DFT results

[DD-PBE0 + transition-state theory with r2SCAN prefactors] oxygen vacancy in amorphous InGaZnO4 (cooling rate 3 K/ps), 168-atom cell, configuration 7 (remark: a learned potential made the glass; not checked against measurements): activation energy of the defect diffusion coefficient, charge +2, 100–400 °C = 1.34 eV, lg(D0 / cm² s⁻¹), charge state +2, Arrhenius fit over 100–400 °C = -2.7